Q: What does SevenNet-l3i5 (machine-learned potential) give for Pd2RuCoGe2 [P-6m2]?
A: The softest optical mode frequency at q = 0 (negative if unstable) is 77.58 cm^-1.

Task: estimate the DFT-PBE result for GaAl2Sb2As [Imm2].
Answer: softest optical mode frequency at q = 0 (negative if unstable) 64.55 cm^-1

Task: estimate the PET-OMat-S (machine-learned potential) result for MnSnTa2O8 [C2/m].
Answer: softest optical mode frequency at q = 0 (negative if unstable) 84.45 cm^-1

Task: estimate the EAM (force field) result for L10 NiFe [P4/mmm] (+0.5% biaxial strain in the (001) plane).
Answer: softest optical mode frequency at q = 0 (negative if unstable) 202.2 cm^-1

Task: estimate the DFT-r2SCAN result for InGa2AlSb4 [Pmm2] (at 4 GPa).
Answer: softest optical mode frequency at q = 0 (negative if unstable) 37.00 cm^-1

Task: estimate the SevenNet-l3i5 (machine-learned potential) result for Th3Si2 [P4/mbm] (-2% biaxial strain in the (100) plane).
Answer: softest optical mode frequency at q = 0 (negative if unstable) 55.72 cm^-1

Task: estimate the DFT-PBE result for a two-dimensional crystal of TiSSe (on the lattice of SnSSe).
Answer: softest optical mode frequency at q = 0 (negative if unstable) -33.94 cm^-1

Q: What does PET-OMat-S (machine-learned potential) give for Ag2AuSn [P3m1]?
A: The softest optical mode frequency at q = 0 (negative if unstable) is 38.71 cm^-1.

Q: What does PET-OMAD-S (machine-learned potential) give for Ga3AlAs4 [Pmm2] (-2% biaxial strain in the (100) plane)?
A: The softest optical mode frequency at q = 0 (negative if unstable) is 65.21 cm^-1.

Task: estimate the MACE-MPA-0 (machine-learned potential) result for MgZn3F8 [Immm].
Answer: softest optical mode frequency at q = 0 (negative if unstable) 86.21 cm^-1

Q: What does DFT-PBE give for a two-dimensional crystal of NiBr2?
A: The softest optical mode frequency at q = 0 (negative if unstable) is 98.40 cm^-1.

Task: estimate the PBE+D3(BJ) result for SbNbS4 [P-6m2] (+2% biaxial strain in the (0001) plane, other dimensions held).
Answer: softest optical mode frequency at q = 0 (negative if unstable) 22.87 cm^-1

Task: estimate the MACE-MPA-0 (machine-learned potential) result for LaAgZnAs2 [P3m1] (+5.4% shear strain between [1-100] and [0001]).
Answer: softest optical mode frequency at q = 0 (negative if unstable) 58.96 cm^-1

Task: estimate the CHGNet 0.3.0 (machine-learned potential) result for L12 MgAg3 [Pm-3m].
Answer: softest optical mode frequency at q = 0 (negative if unstable) 72.61 cm^-1

Q: What does DFT-PBEsol give for wurtzite GaN [P63mc]?
A: The softest optical mode frequency at q = 0 (negative if unstable) is 136.4 cm^-1, the relative permittivity ε_r (electronic contribution, averaged over directions) is 5.901 and the long-wavelength refractive index n_∞ averaged over polarisation directions is 2.429.
Experimentally, it has an electronic permittivity of 5.5 and a refractive index of 2.3 (wurtzite, 300 K).

Task: estimate the PBE+D3 result for Sb2Se2Te [R-3m].
Answer: softest optical mode frequency at q = 0 (negative if unstable) 56.39 cm^-1